DFT results

Task: estimate the r2SCAN meta-GGA result for Cu5Ag [P4/mmm, #123].
Answer: shear modulus of elasticity 44.2 GPa, Young's modulus of elasticity 121 GPa, transverse contraction ratio 0.36, ρ 9.46 g/cm3, bulk modulus 148 GPa and A_U 3.0

Task: estimate the r2SCAN meta-GGA result for Y4Mg3Au [P4/mmm, #123].
Answer: shear modulus of elasticity 27.6 GPa, Young's modulus of elasticity 70.4 GPa, transverse contraction ratio 0.27, ρ 4.93 g/cm3, bulk modulus 51.3 GPa and A_U 1.3

Task: estimate the r2SCAN meta-GGA result for YScPd4Ga2 [P-6m2].
Answer: shear modulus of elasticity 36.7 GPa, Young's modulus of elasticity 100 GPa, transverse contraction ratio 0.36, ρ 8.16 g/cm3, bulk modulus 123 GPa and A_U 0.11

Q: What does r2SCAN meta-GGA give for RhIn2 [P4/mmm]?
A: The shear modulus of elasticity is 48.2 GPa, the Young's modulus of elasticity is 126 GPa, the transverse contraction ratio is 0.31, the ρ is 8.72 g/cm3, the bulk modulus is 108 GPa and the A_U is 0.58.

Q: What does r2SCAN meta-GGA give for TiNi2B4 [Immm, #71]?
A: The shear modulus of elasticity is 170 GPa, the Young's modulus of elasticity is 420 GPa, the transverse contraction ratio is 0.23, the ρ is 6.04 g/cm3, the bulk modulus is 262 GPa and the A_U is 0.15.

Task: estimate the r²SCAN+rVV10 result for SrBi2O(BO3)2 [P6_3/m, #176].
Answer: shear modulus of elasticity 39.9 GPa, Young's modulus of elasticity 103 GPa, transverse contraction ratio 0.29, ρ 6.92 g/cm3, bulk modulus 82.1 GPa and A_U 0.06

Q: What does r2SCAN meta-GGA give for La5InAl5 [P-6m2, #187]?
A: The shear modulus of elasticity is 31.4 GPa, the Young's modulus of elasticity is 79.4 GPa, the transverse contraction ratio is 0.26, the ρ is 5.36 g/cm3, the bulk modulus is 55.7 GPa and the A_U is 0.33.

Q: What does r2SCAN meta-GGA give for Hf3Co [Cmcm, #63]?
A: The shear modulus of elasticity is 40.3 GPa, the Young's modulus of elasticity is 108 GPa, the transverse contraction ratio is 0.35, the ρ is 12.9 g/cm3, the bulk modulus is 117 GPa and the A_U is 1.3.

Task: estimate the r2SCAN meta-GGA result for DyPt2In [P6_3/mmc, #194].
Answer: shear modulus of elasticity 40.7 GPa, Young's modulus of elasticity 111 GPa, transverse contraction ratio 0.37, ρ 13.8 g/cm3, bulk modulus 136 GPa and A_U 0.22

Q: What does r2SCAN meta-GGA give for MgIn7 [Fm-3m, #225]?
A: The shear modulus of elasticity is 7.4 GPa, the Young's modulus of elasticity is 20.9 GPa, the transverse contraction ratio is 0.42, the ρ is 6.79 g/cm3, the bulk modulus is 43.8 GPa and the A_U is 0.13.

Task: estimate the r2SCAN meta-GGA result for V2CrRh [P4/mmm, #123].
Answer: shear modulus of elasticity 89.5 GPa, Young's modulus of elasticity 226 GPa, transverse contraction ratio 0.26, ρ 8.11 g/cm3, bulk modulus 157 GPa and A_U 0.07

Task: estimate the r2SCAN meta-GGA result for HfVAs [Pnma, #62].
Answer: shear modulus of elasticity 98.2 GPa, Young's modulus of elasticity 238 GPa, transverse contraction ratio 0.21, ρ 10.4 g/cm3, bulk modulus 136 GPa and A_U 0.48

Q: What does r2SCAN meta-GGA give for CsPO2N2H4 [P43212]?
A: The shear modulus of elasticity is 12.2 GPa, the Young's modulus of elasticity is 31.1 GPa, the transverse contraction ratio is 0.27, the ρ is 3.12 g/cm3, the bulk modulus is 22.5 GPa and the A_U is 0.42.

Q: What does r²SCAN+rVV10 give for Cs2RbBAs2 [C2/c, #15]?
A: The shear modulus of elasticity is 7.0 GPa, the Young's modulus of elasticity is 18.5 GPa, the transverse contraction ratio is 0.31, the ρ is 3.85 g/cm3, the bulk modulus is 16.6 GPa and the A_U is 0.51.

Task: estimate the r2SCAN meta-GGA result for FePt6Ga [P4/mmm, #123].
Answer: shear modulus of elasticity 83.2 GPa, Young's modulus of elasticity 224 GPa, transverse contraction ratio 0.35, ρ 18.2 g/cm3, bulk modulus 244 GPa and A_U 0.26

Task: estimate the r2SCAN meta-GGA result for Ca2Zn7Ga [P-4m2, #115].
Answer: shear modulus of elasticity 22.2 GPa, Young's modulus of elasticity 59.6 GPa, transverse contraction ratio 0.34, ρ 5.43 g/cm3, bulk modulus 61.4 GPa and A_U 1.6

Q: What does r²SCAN+rVV10 give for BiInSeS2 [P21/m]?
A: The shear modulus of elasticity is 20.1 GPa, the Young's modulus of elasticity is 50.8 GPa, the transverse contraction ratio is 0.27, the ρ is 5.93 g/cm3, the bulk modulus is 34.2 GPa and the A_U is 1.2.

Task: estimate the r²SCAN+rVV10 result for CuInGa4Se8 [P-42m].
Answer: shear modulus of elasticity 25.4 GPa, Young's modulus of elasticity 64.5 GPa, transverse contraction ratio 0.27, ρ 5.35 g/cm3, bulk modulus 46.9 GPa and A_U 1.2

Task: estimate the r2SCAN meta-GGA result for YAu6In [C2/m, #12].
Answer: shear modulus of elasticity 18.3 GPa, Young's modulus of elasticity 52.1 GPa, transverse contraction ratio 0.43, ρ 15.1 g/cm3, bulk modulus 115 GPa and A_U 1.6

Q: What does r2SCAN meta-GGA give for BaAgCr2O8 [P-1, #2]?
A: The shear modulus of elasticity is 23.0 GPa, the Young's modulus of elasticity is 59.7 GPa, the transverse contraction ratio is 0.30, the ρ is 4.66 g/cm3, the bulk modulus is 46.3 GPa and the A_U is 1.7.

Task: estimate the r²SCAN+U result for MnV2O6 [C2/m, #12].
Answer: shear modulus of elasticity 27.1 GPa, Young's modulus of elasticity 65.9 GPa, transverse contraction ratio 0.22, ρ 3.57 g/cm3, bulk modulus 21.0 GPa and A_U 7.2

Task: estimate the r2SCAN meta-GGA result for Ca4N2Se [Cmcm].
Answer: shear modulus of elasticity 39.4 GPa, Young's modulus of elasticity 99.1 GPa, transverse contraction ratio 0.26, ρ 3.22 g/cm3, bulk modulus 67.7 GPa and A_U 0.21

Task: estimate the r2SCAN meta-GGA result for ordered Sr0.0625Ca0.9375 [P4/mmm, #123].
Answer: shear modulus of elasticity 8.7 GPa, Young's modulus of elasticity 22.5 GPa, transverse contraction ratio 0.28, ρ 1.63 g/cm3, bulk modulus 17.4 GPa and A_U 3.7

Q: What does r2SCAN meta-GGA give for MnRuIr4 [Pmmm, #47]?
A: The shear modulus of elasticity is 189 GPa, the Young's modulus of elasticity is 471 GPa, the transverse contraction ratio is 0.24, the ρ is 18.4 g/cm3, the bulk modulus is 307 GPa and the A_U is 0.29.

Q: What does r2SCAN meta-GGA give for SrMo2O4(AsO4)2 [P21/c]?
A: The shear modulus of elasticity is 33.3 GPa, the Young's modulus of elasticity is 84.3 GPa, the transverse contraction ratio is 0.27, the ρ is 4.33 g/cm3, the bulk modulus is 55.1 GPa and the A_U is 1.1.

Task: estimate the r2SCAN meta-GGA result for SrZn(AsO4)(OH) [P2_12_12_1, #19].
Answer: shear modulus of elasticity 41.1 GPa, Young's modulus of elasticity 105 GPa, transverse contraction ratio 0.27, ρ 4.79 g/cm3, bulk modulus 74.3 GPa and A_U 0.33

Q: What does r2SCAN meta-GGA give for Nb3Mn2Co7 [R-3m, #166]?
A: The shear modulus of elasticity is 75.2 GPa, the Young's modulus of elasticity is 195 GPa, the transverse contraction ratio is 0.29, the ρ is 8.51 g/cm3, the bulk modulus is 156 GPa and the A_U is 0.13.

Q: What does r2SCAN meta-GGA give for Sr5Ti2N6 [C2/c, #15]?
A: The shear modulus of elasticity is 30.7 GPa, the Young's modulus of elasticity is 80.8 GPa, the transverse contraction ratio is 0.31, the ρ is 4.27 g/cm3, the bulk modulus is 69.4 GPa and the A_U is 0.75.

Task: estimate the r2SCAN meta-GGA result for CaIr2Zn2B [P4/mmm, #123].
Answer: shear modulus of elasticity 80.2 GPa, Young's modulus of elasticity 203 GPa, transverse contraction ratio 0.26, ρ 9.86 g/cm3, bulk modulus 137 GPa and A_U 1.1

Task: estimate the r2SCAN meta-GGA result for Zr5CuBi3 [P6_3/mcm, #193].
Answer: shear modulus of elasticity 62.6 GPa, Young's modulus of elasticity 158 GPa, transverse contraction ratio 0.26, ρ 9.66 g/cm3, bulk modulus 111 GPa and A_U 0.14

Q: What does r2SCAN meta-GGA give for ScZrFeSi2 [C2/m, #12]?
A: The shear modulus of elasticity is 89.1 GPa, the Young's modulus of elasticity is 217 GPa, the transverse contraction ratio is 0.22, the ρ is 5.06 g/cm3, the bulk modulus is 127 GPa and the A_U is 0.12.

Task: estimate the r2SCAN meta-GGA result for Ti4CrSb2 [I4/mcm, #140].
Answer: shear modulus of elasticity 55.3 GPa, Young's modulus of elasticity 134 GPa, transverse contraction ratio 0.21, ρ 6.04 g/cm3, bulk modulus 77.2 GPa and A_U 0.13